Computed values

tetragonal BaMg3GeN4 (I4/m, #87) by DD-r2SCANH with spin-orbit coupling => DD-r²SCANH E_g(min. direct) − E_g(fundamental) 0.00 eV
monoclinic CoSiTe (P2_1/c, #14) by DD-r2SCANH with spin-orbit coupling => DD-r²SCANH E_g(min. direct) − E_g(fundamental) 0.30 eV
trigonal Sr3TeSe2 (P-3m1, #164) by DD-r2SCANH with spin-orbit coupling => DD-r²SCANH E_g(min. direct) − E_g(fundamental) 0.81 eV
monoclinic BaYCuSe3 (P2_1/m, #11) by DD-r2SCANH with spin-orbit coupling => DD-r²SCANH E_g(min. direct) − E_g(fundamental) 0.00 eV
tetragonal CaBe5N4 (I-4, #82) by DD-r2SCANH => DD-r²SCANH E_g(min. direct) − E_g(fundamental) 0.64 eV
monoclinic CuSi4P3 (Cm, #8) by DD-r2SCANH with spin-orbit coupling => DD-r²SCANH E_g(min. direct) − E_g(fundamental) 0.04 eV
orthorhombic gallium sesquisulfide (Ga2S3) (Iba2, #45) by DD-r2SCANH with spin-orbit coupling => DD-r²SCANH E_g(min. direct) − E_g(fundamental) 0.00 eV
InNbMoO7 (P-3) by DD-r2SCANH with spin-orbit coupling => DD-r²SCANH E_g(min. direct) − E_g(fundamental) 0.02 eV